Relaxed structures from a DFT study of F on O's site in amorphous Ga-Zn oxide (Ga:Zn = 2:1)

They can include metastable forms and reference structures, such as a clean host or a free molecule. Learned potentials proposed many of the starting structures, and made any amorphous part.

A periodic cell (FGa48O95Zn24, charge +1), relaxed in r2SCAN:
168
Lattice="12.7984 0 0 0 12.7984 0 0 0 12.7984" pbc="T T T"
Ga 6.635 0.449 0.015
F 0.546 0.585 0.005
Ga 8.261 3.28 0.034
Ga 12.576 4.764 0.13
O 7.721 9.251 0.146
O 6.61 4.195 0.437
O 10.398 1.428 0.455
O 5.352 11.064 0.696
O 9.027 6.589 0.91
Zn 12.553 7.94 0.852
Ga 9.743 12.525 0.879
Ga 3.519 1.416 0.986
O 9.741 4.051 0.968
Ga 4.574 7.483 1.044
O 5.389 1.429 1.113
O 12.361 3.101 1.16
Zn 3.045 4.585 1.176
Zn 7.202 5.919 1.218
O 7.883 12.602 1.236
Zn 9.123 8.532 1.377
Ga 6.554 9.896 1.447
O 12.088 6.016 1.539
O 2.505 2.78 1.669
O 11.015 8.99 1.712
O 2.818 12.691 1.713
Ga 10.649 2.696 1.8
Ga 6.046 3.026 1.834
O 3.872 6.125 2.037
O 7.792 2.591 2.103
Zn 10.267 5.59 2.132
O 5.653 8.46 2.225
Zn 4.121 11.428 2.164
O 1.085 7.821 2.306
O 10.71 12.135 2.389
Ga 0.911 2.76 2.563
Ga 11.552 10.555 2.65
O 0.59 10.732 2.802
O 0.261 1.122 2.906
O 7.589 10.487 2.86
Ga 7.18 12.286 2.949
O 4.803 3.731 2.97
O 6.711 5.791 3.042
O 3.46 9.794 2.977
Zn 1.47 12.481 3.02
Ga 0.471 6.251 3.143
Ga 1.696 9.293 3.173
O 0.556 4.365 3.38
O 8.679 8.062 3.418
O 5.387 12.276 3.409
O 10.306 2.259 3.507
Ga 4.924 5.672 3.561
Zn 10.601 8.143 3.656
Ga 8.468 2.329 3.796
O 9.604 5.357 3.941
Ga 4.786 8.918 3.925
Zn 11.494 0.747 3.977
O 8.074 0.518 4.113
Ga 8.052 6.386 4.116
O 11.864 6.9 4.242
O 10.957 9.895 4.287
Ga 4.065 3.191 4.635
O 4.548 7.258 4.613
Zn 7.732 9.413 4.591
O 2.259 2.905 4.74
O 1.585 6.186 4.733
O 2.652 12.445 4.825
Ga 4.526 12.759 4.939
O 1.854 9.141 5.005
O 7.71 3.332 5.075
O 5.857 9.82 5.084
O 5.064 1.753 5.186
Ga 10.942 5.646 5.224
Ga 1.144 4.408 5.266
O 4.498 4.869 5.264
O 12.687 1.201 5.564
O 7.453 6.952 5.699
O 10.521 12.271 5.712
Zn 8.553 12.427 5.722
Zn 1.775 1.234 5.756
Zn 1.996 10.882 5.85
O 12.084 4.39 5.857
Ga 1.489 7.615 5.893
Ga 11.169 10.531 5.956
Ga 6.704 2.36 6.188
Ga 4.304 6.431 6.293
O 7.986 10.626 6.348
O 0.095 10.739 6.501
O 10.18 6.616 6.638
O 4.985 12.227 6.631
Ga 11.591 0.533 6.811
Ga 6.027 10.691 6.808
O 7.673 0.918 6.891
O 1.789 4.533 7.067
O 2.833 7.165 7.109
Ga 8.369 6.482 7.168
O 0.185 7.481 7.209
O 10.381 9.552 7.305
O 2.732 1.611 7.432
O 10.456 1.854 7.36
Zn 11.441 3.47 7.363
Ga 11.251 7.904 7.533
O 5.672 2.937 7.561
Zn 4.635 1.218 7.676
O 5.472 6.368 7.727
O 5.009 9.32 7.748
O 2.379 10.834 7.799
Ga 8.948 1.196 8.177
Ga 2.043 3.123 8.166
O 8.052 5.028 8.214
Zn 1.488 6.172 8.156
Ga 8.649 10.719 8.206
O 12.541 12.702 8.236
O 7.928 7.931 8.322
Ga 0.584 11.027 8.266
Zn 6.056 4.623 8.418
Ga 6.042 7.946 8.489
O 6.812 11.204 8.529
O 0.208 2.814 8.711
O 9.548 12.303 8.703
Ga 3.605 9.976 8.822
O 10.764 4.363 9.004
O 10.927 7.585 9.314
O 8.381 2.388 9.388
Ga 0.16 1.119 9.521
Ga 8.992 4.114 9.503
O 5.234 0.971 9.603
Ga 9.243 8.183 9.685
O 2.764 3.384 9.843
Ga 12.316 4.215 9.932
O 0.776 5.598 9.857
O 2.664 8.758 9.942
O 8.953 9.961 9.911
O 0.086 10.387 9.855
Ga 5.828 12.002 9.862
O 1.746 0.552 10.162
Zn 6.613 2.299 10.235
O 4.346 10.972 10.209
O 6.116 4.173 10.294
O 5.658 8.14 10.275
Zn 3.505 1.678 10.379
Zn 10.456 12.146 10.426
Zn 12.337 7.079 10.581
O 11.588 0.89 10.709
O 3.84 5.953 10.792
Ga 3.919 7.739 10.868
Ga 1.231 9.571 10.999
O 8.694 7.215 11.104
Ga 2.545 4.675 11.178
O 8.844 4.382 11.344
O 6.817 12.036 11.406
O 12.568 3.349 11.506
Zn 8.23 10.698 11.607
O 11.417 5.747 11.731
Zn 6.968 7.855 11.672
Ga 5.351 4.891 11.768
Ga 1.956 12.575 11.806
O 0.318 8.258 11.861
O 7.476 1.862 11.988
Ga 9.62 5.906 12.033
O 3.483 0.762 12.073
Zn 4.094 10.482 12.119
O 2.101 10.805 12.084
O 9.882 11.544 12.151
Ga 11.957 1.792 12.284
O 3.927 3.879 12.356
O 3.846 8.527 12.543
O 1.561 5.147 12.689
O 5.862 6.594 12.712

A periodic cell (FGa48O95Zn24, charge +1), relaxed in HSE06:
168
Lattice="12.7984 0 0 0 12.7984 0 0 0 12.7984" pbc="T T T"
F 0.551 0.596 0.003
Ga 6.707 0.519 0.056
Ga 12.564 4.781 0.111
O 7.719 9.254 0.168
O 6.615 4.198 0.426
O 10.417 1.402 0.459
O 5.337 10.985 0.743
O 9.711 4.043 0.915
O 9.024 6.595 0.856
Zn 12.573 7.952 0.851
Ga 9.759 12.519 0.914
Ga 3.542 1.407 1.001
Ga 4.584 7.471 1.045
O 5.413 1.462 1.087
O 12.319 3.118 1.147
Zn 3.044 4.586 1.132
Zn 7.202 5.924 1.199
O 7.901 12.591 1.28
Zn 9.156 8.535 1.357
O 12.087 6.021 1.52
Ga 6.564 9.862 1.489
O 2.522 2.785 1.639
O 11.043 9.013 1.69
Ga 10.588 2.698 1.772
Ga 6.083 3.038 1.846
O 2.886 12.705 1.775
O 3.891 6.103 2.019
Zn 10.26 5.592 2.069
O 7.797 2.574 2.151
O 5.655 8.422 2.242
Zn 4.154 11.413 2.214
O 1.087 7.821 2.32
O 10.753 12.135 2.404
Ga 0.912 2.779 2.492
Ga 11.603 10.555 2.64
O 0.635 10.731 2.769
O 0.317 1.143 2.869
O 7.57 10.44 2.923
O 4.818 3.722 2.967
O 6.723 5.779 3.033
O 3.47 9.775 3.01
Ga 7.206 12.241 2.996
Zn 1.497 12.481 3.024
Ga 0.471 6.247 3.132
Ga 1.706 9.287 3.189
O 0.612 4.373 3.334
O 8.731 8.037 3.35
O 5.416 12.275 3.444
O 10.303 2.252 3.482
Ga 4.933 5.652 3.543
Zn 10.641 8.161 3.656
Ga 8.47 2.291 3.826
Zn 11.535 0.775 3.892
O 9.601 5.312 3.883
Ga 4.79 8.898 3.938
O 8.114 0.473 4.146
Ga 8.092 6.383 4.055
O 11.844 6.844 4.221
O 11.07 9.888 4.274
Ga 4.067 3.185 4.623
O 4.569 7.232 4.602
O 2.268 2.897 4.749
O 1.591 6.175 4.719
Zn 7.683 9.245 4.666
O 2.655 12.43 4.834
Ga 4.516 12.773 4.942
O 1.837 9.127 5.02
O 7.733 3.298 5.111
O 5.843 9.785 5.125
O 5.067 1.757 5.177
Ga 1.158 4.399 5.239
Ga 10.937 5.558 5.167
O 4.512 4.855 5.25
O 12.663 1.039 5.509
O 7.582 7.122 5.613
Zn 1.752 1.222 5.731
O 12.094 4.309 5.786
Zn 8.53 12.383 5.775
Ga 1.519 7.585 5.89
Zn 1.992 10.869 5.88
O 10.45 12.127 5.884
Ga 11.197 10.433 5.987
Ga 6.69 2.343 6.197
Ga 4.317 6.411 6.272
O 7.904 10.639 6.519
O 0.108 10.738 6.542
O 10.196 6.446 6.634
O 4.958 12.243 6.63
Ga 11.571 0.456 6.797
Ga 5.966 10.705 6.839
O 7.671 0.924 6.913
O 1.781 4.51 7.049
Ga 8.375 6.518 7.123
O 2.865 7.139 7.098
O 0.226 7.371 7.194
O 10.427 9.314 7.174
O 10.482 1.832 7.328
Zn 11.458 3.456 7.344
O 2.704 1.6 7.418
Ga 11.287 7.747 7.485
O 5.657 2.927 7.563
Zn 4.604 1.216 7.703
O 5.527 6.38 7.664
O 4.999 9.337 7.798
O 2.39 10.852 7.832
O 8.045 5.049 8.144
Zn 1.517 6.132 8.147
Ga 8.958 1.263 8.163
Ga 2.034 3.109 8.152
O 7.917 7.914 8.311
Ga 0.595 11.043 8.291
O 12.527 12.705 8.251
Zn 6.067 4.626 8.392
Ga 8.419 10.919 8.352
Ga 6.04 7.944 8.489
O 6.635 11.323 8.618
O 0.203 2.815 8.708
O 9.451 12.39 8.817
Ga 3.603 10.005 8.872
O 10.784 4.368 8.976
O 10.931 7.566 9.289
O 8.382 2.462 9.355
Ga 9.002 4.178 9.442
Ga 0.146 1.126 9.519
Ga 9.27 8.255 9.599
O 5.181 1.04 9.658
O 2.739 3.421 9.821
Ga 12.322 4.214 9.923
O 0.795 5.586 9.865
O 8.865 10 9.902
O 0.107 10.412 9.88
O 2.664 8.777 9.966
Ga 5.715 12.083 9.993
O 1.733 0.588 10.172
Zn 6.619 2.336 10.209
O 6.122 4.21 10.281
O 5.653 8.139 10.27
O 4.278 10.997 10.291
Zn 3.475 1.762 10.453
Zn 10.421 12.223 10.492
Zn 12.34 7.089 10.567
O 11.593 0.923 10.725
O 3.828 5.977 10.763
Ga 3.92 7.755 10.874
Ga 1.229 9.582 11.021
Ga 2.511 4.724 11.14
O 8.737 7.328 11.067
O 8.83 4.483 11.275
O 12.552 3.366 11.502
O 6.784 12.078 11.477
Ga 5.329 4.92 11.736
O 11.415 5.763 11.712
Zn 6.989 7.868 11.652
Zn 8.195 10.716 11.652
Ga 1.945 12.577 11.786
O 0.32 8.257 11.855
O 7.531 1.892 11.961
Ga 9.625 5.993 11.963
O 3.452 0.767 12.094
O 2.063 10.819 12.123
Zn 4.045 10.46 12.197
O 9.859 11.543 12.183
Ga 11.969 1.811 12.302
O 3.912 3.903 12.299
O 3.823 8.498 12.56
Ga 8.259 3.366 12.724
O 1.548 5.152 12.673
O 5.867 6.601 12.688

A periodic cell (FGa48O95Zn24, charge -1), relaxed in r2SCAN:
168
Lattice="12.7984 0 0 0 12.7984 0 0 0 12.7984" pbc="T T T"
Ga 8.176 2.89 0.021
O 1.636 5.293 0.072
O 7.658 9.243 0.09
Ga 12.646 4.877 0.184
O 9.692 1.662 0.323
Ga 3.491 1.709 0.5
O 6.539 4.062 0.463
F 12.468 0.33 0.596
O 5.224 11.124 0.637
Ga 9.429 12.657 0.717
O 12.26 3.131 0.902
Zn 12.497 8.034 0.898
O 9.634 4.229 0.997
O 8.976 6.627 0.994
Ga 4.591 7.42 1.036
O 7.557 12.555 1.077
Zn 7.233 5.737 1.241
O 2.701 12.76 1.239
O 5.142 1.419 1.307
Ga 6.49 9.976 1.348
Zn 2.898 4.532 1.418
Zn 9.024 8.547 1.38
Ga 10.58 2.735 1.517
O 12.073 6.07 1.596
O 10.908 9.009 1.719
Ga 5.972 2.938 1.893
O 7.734 2.533 2.106
O 3.877 6.111 2.077
Zn 3.959 11.644 2.107
Zn 0.981 12.705 2.124
Zn 10.249 5.63 2.227
O 5.555 8.561 2.165
O 10.334 12.108 2.179
O 1.001 7.932 2.361
Ga 11.35 10.697 2.528
O 0.424 10.87 2.535
Ga 1.588 3.07 2.795
O 7.555 10.5 2.768
Ga 7.139 12.315 2.852
O 3.362 9.973 2.987
O 0.67 1.506 3.095
O 4.854 3.767 3.08
O 6.71 5.877 3.063
Ga 1.572 9.501 3.1
Ga 0.421 6.311 3.188
O 10.366 2.415 3.313
O 5.35 12.247 3.36
O 0.393 4.383 3.536
O 8.668 8.094 3.549
Ga 4.938 5.734 3.596
Ga 8.543 2.279 3.73
Zn 10.604 8.233 3.664
Ga 4.72 9.019 3.849
O 9.604 5.405 4.027
O 8.067 0.493 4.054
Zn 11.965 1.963 4.184
Ga 8.036 6.415 4.19
O 10.995 10.005 4.242
O 11.838 6.972 4.309
Zn 7.739 9.541 4.51
O 4.516 7.358 4.601
O 2.35 3.073 4.737
O 1.587 6.275 4.736
Ga 4.2 3.256 4.767
O 1.645 9.298 4.936
O 2.756 12.53 4.901
Ga 4.597 12.734 4.935
O 5.85 9.835 5.028
O 7.872 3.275 5.068
O 5.144 1.748 5.221
O 4.521 4.973 5.317
Ga 10.937 5.702 5.294
Ga 1.136 4.542 5.367
Zn 1.87 1.286 5.657
Zn 8.582 12.406 5.66
O 12.764 1.541 5.846
O 7.341 6.649 5.812
Ga 1.449 7.753 5.836
Zn 2.014 10.998 5.799
Ga 11.211 10.586 5.93
O 10.496 12.274 5.913
O 12.077 4.458 5.98
Ga 6.832 2.365 6.194
Ga 4.309 6.55 6.306
O 8.048 10.589 6.264
O 0.1 11.04 6.477
O 5.097 12.175 6.6
O 10.149 6.636 6.705
Ga 6.107 10.617 6.769
Ga 11.674 0.491 6.873
O 7.721 0.88 6.876
O 1.871 4.651 7.111
O 2.811 7.34 7.053
Ga 8.368 6.327 7.236
O 0.148 7.594 7.153
O 10.426 9.606 7.308
O 2.819 1.717 7.362
O 10.497 1.81 7.42
Zn 11.535 3.384 7.441
Zn 4.708 1.206 7.522
O 5.739 2.967 7.503
Ga 11.223 7.937 7.593
O 5.067 9.211 7.701
O 2.398 10.697 7.734
O 5.344 6.318 7.825
Zn 1.493 6.354 8.148
Ga 8.981 1.11 8.177
Ga 2.155 3.206 8.177
Ga 8.805 10.642 8.213
O 8.058 4.897 8.32
Ga 0.648 11.052 8.272
O 7.916 7.773 8.367
O 12.583 12.731 8.385
Zn 6.022 4.597 8.489
Ga 6.055 7.866 8.533
O 6.924 11.056 8.456
O 0.342 2.837 8.724
Ga 3.593 9.774 8.744
O 9.585 12.274 8.827
O 10.788 4.227 9.104
O 10.883 7.525 9.34
O 5.325 0.816 9.351
O 8.398 2.237 9.452
Ga 0.452 1.144 9.577
Ga 9.015 3.963 9.591
O 0.152 10.152 9.719
Ga 5.848 11.851 9.721
O 0.677 5.777 9.75
Ga 9.177 7.995 9.781
O 2.895 3.278 9.87
Ga 12.391 4.285 9.938
O 2.689 8.561 9.928
O 8.937 9.783 9.892
O 1.986 0.293 10.091
O 4.381 10.789 10.075
Zn 3.625 1.469 10.161
Zn 6.558 2.18 10.167
O 5.965 4.034 10.33
O 5.637 7.926 10.316
Zn 10.576 12.581 10.517
Zn 12.263 7.1 10.647
O 11.936 1.141 10.874
Ga 3.897 7.498 10.899
Ga 1.277 9.513 10.976
O 3.753 5.7 11.078
O 8.681 6.963 11.174
O 6.718 11.845 11.307
O 0.432 3.597 11.395
O 8.776 4.146 11.416
Ga 2.382 4.362 11.366
Zn 8.246 10.692 11.471
Zn 6.98 7.706 11.732
O 11.393 5.622 11.753
O 4.157 0.535 11.868
Ga 5.271 4.684 11.876
O 0.274 8.287 11.902
Ga 2.325 12.59 11.928
O 7.002 1.72 11.988
Zn 4.151 10.333 11.985
O 2.178 10.769 12.003
O 9.78 11.723 11.991
Ga 9.579 5.622 12.23
O 1.807 1.589 12.391
Ga 12.793 1.91 12.367
O 3.852 8.427 12.508
O 3.792 3.576 12.601
Ga 6.094 0.23 12.679
O 5.858 6.473 12.773

A periodic cell (FGa48O95Zn24, charge -1), relaxed in HSE06:
168
Lattice="12.7984 0 0 0 12.7984 0 0 0 12.7984" pbc="T T T"
Ga 8.179 2.893 0.024
O 1.631 5.28 0.067
O 7.655 9.241 0.098
Ga 12.644 4.873 0.184
O 9.683 1.655 0.324
Ga 3.493 1.701 0.497
O 6.534 4.063 0.458
F 12.477 0.324 0.58
O 5.23 11.116 0.641
Ga 9.425 12.653 0.721
O 12.248 3.127 0.885
Zn 12.503 8.035 0.902
O 9.631 4.219 0.991
O 8.977 6.615 0.988
Ga 4.6 7.418 1.038
O 7.556 12.555 1.084
Zn 7.23 5.73 1.246
O 2.709 12.762 1.238
O 5.145 1.42 1.297
Zn 2.906 4.538 1.412
Zn 9.033 8.533 1.368
Ga 6.489 9.97 1.352
Ga 10.575 2.727 1.506
O 12.077 6.065 1.596
O 10.908 9.011 1.722
Ga 5.969 2.938 1.881
O 7.729 2.541 2.098
O 3.886 6.114 2.079
Zn 3.966 11.638 2.106
Zn 0.985 12.7 2.108
Zn 10.253 5.617 2.219
O 5.549 8.563 2.167
O 10.346 12.099 2.166
O 1.002 7.932 2.369
Ga 11.358 10.693 2.529
O 0.428 10.863 2.533
Ga 1.585 3.064 2.802
O 7.534 10.505 2.776
Ga 7.125 12.315 2.853
O 3.363 9.969 2.995
O 0.666 1.501 3.08
O 4.863 3.767 3.075
O 6.712 5.885 3.067
Ga 1.575 9.499 3.104
Ga 0.415 6.316 3.191
O 10.363 2.399 3.297
O 5.342 12.262 3.366
O 0.408 4.393 3.531
Ga 4.942 5.736 3.594
O 8.668 8.096 3.556
Ga 8.543 2.269 3.713
Zn 10.601 8.252 3.674
Ga 4.719 9.015 3.853
O 8.072 0.486 4.041
O 9.608 5.412 4.023
Zn 11.958 1.916 4.167
Ga 8.042 6.416 4.188
O 11.012 10.017 4.247
O 11.824 6.969 4.299
Zn 7.724 9.541 4.514
O 4.52 7.356 4.602
O 2.348 3.072 4.738
O 1.569 6.28 4.742
Ga 4.195 3.259 4.751
O 1.651 9.297 4.936
O 2.757 12.532 4.927
Ga 4.591 12.745 4.939
O 7.876 3.259 5.049
O 5.839 9.828 5.039
O 5.137 1.758 5.218
O 4.509 4.973 5.304
Ga 10.935 5.703 5.29
Ga 1.128 4.545 5.36
Zn 1.871 1.294 5.675
Zn 8.591 12.413 5.656
O 12.758 1.517 5.835
O 7.361 6.64 5.811
Ga 1.449 7.757 5.837
Zn 2.015 10.991 5.816
Ga 11.216 10.585 5.938
O 10.503 12.27 5.928
O 12.07 4.457 5.972
Ga 6.837 2.365 6.179
Ga 4.302 6.543 6.3
O 8.04 10.6 6.273
O 0.102 11.014 6.496
O 5.108 12.187 6.594
O 10.155 6.628 6.709
Ga 6.104 10.627 6.774
Ga 11.674 0.494 6.882
O 7.739 0.895 6.865
O 2.807 7.328 7.045
O 1.856 4.641 7.107
O 0.142 7.597 7.143
Ga 8.374 6.326 7.239
O 10.419 9.598 7.296
O 2.824 1.729 7.375
O 10.503 1.81 7.427
Zn 11.529 3.391 7.443
Zn 4.718 1.219 7.523
O 5.755 2.969 7.489
Ga 11.218 7.937 7.59
O 5.074 9.223 7.721
O 5.347 6.319 7.809
O 2.402 10.698 7.753
Zn 1.469 6.342 8.127
Ga 8.985 1.114 8.175
Ga 2.15 3.21 8.182
Ga 8.791 10.658 8.212
O 8.07 4.9 8.325
Ga 0.653 11.051 8.281
O 7.91 7.759 8.373
O 12.596 12.733 8.378
Zn 6.034 4.596 8.482
Ga 6.05 7.86 8.53
O 6.918 11.083 8.456
O 0.343 2.833 8.726
Ga 3.6 9.783 8.761
O 9.583 12.28 8.828
O 10.793 4.22 9.115
O 10.878 7.545 9.337
O 5.32 0.826 9.358
O 8.402 2.241 9.446
Ga 0.448 1.143 9.576
Ga 9.02 3.962 9.592
O 0.656 5.779 9.737
O 0.161 10.167 9.733
Ga 5.845 11.865 9.728
Ga 9.174 8.003 9.775
O 2.887 3.286 9.872
Ga 12.398 4.279 9.937
O 2.7 8.573 9.946
O 8.913 9.785 9.879
O 1.979 0.303 10.101
O 4.391 10.794 10.084
Zn 3.614 1.47 10.162
Zn 6.566 2.186 10.173
O 5.957 4.036 10.327
O 5.633 7.912 10.311
Zn 10.577 12.575 10.527
Zn 12.255 7.097 10.648
O 11.94 1.14 10.873
Ga 3.899 7.495 10.906
Ga 1.277 9.518 10.986
O 3.751 5.701 11.093
O 8.692 6.977 11.175
O 6.717 11.855 11.31
O 0.434 3.594 11.392
O 8.776 4.151 11.414
Ga 2.388 4.354 11.376
Zn 8.242 10.694 11.473
Zn 6.98 7.697 11.728
O 11.392 5.623 11.762
O 4.153 0.535 11.869
Ga 5.27 4.682 11.873
O 0.269 8.293 11.901
Ga 2.328 12.594 11.927
O 7.006 1.726 11.993
Zn 4.146 10.331 11.992
O 2.178 10.777 12.002
O 9.773 11.722 11.997
Ga 9.579 5.624 12.223
O 1.807 1.585 12.399
Ga 0.001 1.912 12.36
O 3.864 8.421 12.511
O 3.795 3.571 12.6
Ga 6.103 0.237 12.681
O 5.861 6.471 12.775
